Calculated properties

ωB97M-V/C-PCM//B3LYP-D4 gives the aqueous reaction H14F2Si10 (SMILES F[Si]1(F)[SiH]2[SiH2][SiH]3[SiH2][SiH]([SiH2]2)[SiH2][SiH]1[SiH2]3) + H2O → H16F2OSi10 (SMILES O[Si](F)(F)[SiH]1[SiH2][SiH]2[SiH2][SiH2][SiH2][SiH]([SiH2]2)[SiH2]1) (1 M undissociated species in pure water, implicit solvent only) (remark: checked against only a few measurements) a Gibbs energy of reaction at 25 °C of -85.5 kJ/mol.
rev-vdW-DF2//r2SCAN+rVV10 gives the reaction GaH(g) → GaH* (adsorption of a growth species) on clean AlN(10-10) (1.23 nm² cell) (remark: not checked against measurements) an adsorption energy (negative if bound) of -2.18 eV.
r2SCAN+rVV10 gives cubic zinc-blende AlN with 8.33% of the cations substituted by Mg and 8.33% by Zr (zero stress, one Al₄₀Mg₄Zr₄N₄₈ special quasirandom structure (SQS)) an effective coordination number of N of 3.9 and a mean bond length of N of 1.917 Å.
transition-state theory on ωB97M-V//r2SCAN+rVV10 gives the reaction Si3H8(g) + H* → SiH3* + Si2H6(g) (exchange with a surface group; the molecule's Si atom gives one of its own H atoms to the leaving group, and takes the surface's) at a surface Ge atom next to Ge on H-covered Si(001)-2×1 (2.36 nm² cell) (remark: not checked against measurements) a log10 of the rate constant of crossing the barrier in s⁻¹ (from the adsorbed state, 800 °C) of 3.8 and a log10 of the rate constant of crossing the barrier in s⁻¹ (from the adsorbed state, 1000 °C) of 5.2.
PBEsol (partly with r2SCAN force constants) + T-matrix and Boltzmann transport predicts that a bismuth-on-zinc substitution (Bi_Zn) in zincite (zinc monoxide) (q = +1, defect density 1×10²⁰ cm⁻³, without phonon-carrier scattering) (remark: the same calculation in r2SCAN missed its lab check on dopants that give free carriers; the defect's scattering is probably a little low) has a mean phonon-defect scattering rate (1.5 THz) of 280 ns⁻¹, a mean phonon-defect scattering rate (2 THz) of 61 ns⁻¹, a mean phonon-defect scattering rate (3 THz) of 52 ns⁻¹ and a mean phonon-defect scattering rate (4 THz) of 41 ns⁻¹.
RPBE//rev-vdW-DF2 predicts that SiClCH₃* → CH₃* + SiCl* on Mo(110) has an activation barrier from the adsorbed reactant of 0.49 eV.
r2SCAN+rVV10 gives polar orthorhombic (Pca21) Hf₀.₅Zr₀.₅O₂ with Sc on 12.5% of the cation sites and Nb on 12.5% of the cation sites (zero external stress, one Hf₁₂Zr₁₂Sc₄Nb₄O₆₄ SQS supercell, one domain, index 1 for the long axis and 3 for the polar axis, pointing along P relative to fluorite) (remark: not checked against measurements) a piezoelectric constant d33 of -2.1 pm/V, a piezoelectric constant d31 of -4.4 pm/V, a piezoelectric constant d32 of -2.7 pm/V, a piezoelectric constant d15 of -4.1 pm/V, a piezoelectric constant d24 of 8.0 pm/V and a piezoelectric constant d33,f of a clamped film (along c) of -4.15 pm/V.
RPBE//r2SCAN+rVV10 predicts that the reaction Ta(NMe2)5 → Ta(NMe2)4* + NMe2* (Ta(NMe2)5 = pentakis(dimethylamido)tantalum) on clean ruthenium (0001) surface (1.01 nm² surface unit cell) (remark: not checked against measurements) has a reaction energy (from the separated reactants to the adsorbed products) of 1.52 eV.